a-In–Ga–Zn–O with cation ratio In:Ga:Zn = 4:1:1, In atom (bonded to 5 O; 3.40 Å from the defect) at interstitial H (charge +1; as a hydroxyl; nearest metals Zn at 2.5 Å, In at 2.6 Å, In at 2.6 Å, In at 3.3 Å and Zn at 3.4 Å) by LAK on r2SCAN geometries (remark: such values missed their lab check, which had only other elements; a learned potential made the glass) => ¹¹⁵In C_Q -198 MHz
bare RuAl(110), N atom (bonded to 2 H and C, and to Ru of the surface) of intact adsorbed EtNH2, coverage 1.00 per nm² by RPBE ΔSCF on r2SCAN+rVV10 geometries (remark: not checked against measurements) => core-level N 1s binding-energy shift (relative to N bonded to 2 H and C in gaseous EtNH2, after adding the adsorbate-free surface's work function) -0.25 eV